Calculated properties

formula; space group; method; net magnetic moment μ [μB/atom]
La6Zn5; Immm; DFT-r2SCAN; 0.0